r2SCAN gives tetragonal BaO2 (remark: doubtful) a computed direct gap Eg,dir of 2.743 eV.